Calculated properties

HfCoAl<sub>2</sub>(0 0 1) surface in Cmcm, no. 63, d<sub>slab</sub> = 13.2 Å by r2SCAN -> work function 4.03 eV
Ti<sub>2</sub>VMoC<sub>4</sub> in R3m, no. 160 by MACE-MPA-0 (machine-learned potential) -> shear modulus (VRH average) 195.5 GPa, polycrystalline Young's modulus (Hill) 483.1 GPa, elastic stiffness coefficient c<sub>11</sub> 567.0 GPa, elastic stiffness coefficient c<sub>12</sub> 176.2 GPa, elastic stiffness coefficient c<sub>13</sub> 191.8 GPa, elastic stiffness coefficient c<sub>33</sub> 486.9 GPa